Computed values

Formula  Symmetry  System  Theory  Result
chalcopyrite-type CuPN2  -  -  LDA  volume 9.3 Å³ per atom
hexagonal RbSrCO3F  P-6m2  +1% biaxial strain in the (10-10) plane  PBEsol  static dielectric constant 7.9
rhombohedral Cs3Ag3As2  R-3m  -  PET-OMAD-S (machine-learned potential)  formation energy -0.33 eV per atom
PdNi3Si4  Amm2  +2% biaxial strain in the (100) plane  vdW-DF-cx  density of states within about 0.2 eV of the Fermi level 0.294 states/eV per atom
rhombohedral BiCuSeTe  R-3m  -  PBEsol  calculated band gap 0.29 eV
tetragonal NaAg4Br5  I4/mmm  +0.8% biaxial strain in the (001) plane  MGGAC  calculated smallest direct gap 3.136 eV
rhombohedral KCa2InI6  R3  -  PET-MAD-S 1.6 (machine-learned potential)  bulk modulus 16 GPa
tetragonal Cd4Co  I4/m  +0.75% biaxial strain in the (001) plane  PBEsol  lattice constant a 7.806 Å; lattice constant c 2.987 Å; density 9.280 g/cm³; mean distance to the nearest neighbour 2.648 Å; shortest distance from Cd to its first shell of neighbours 2.648 Å; longest distance from Cd to its first shell of neighbours 2.648 Å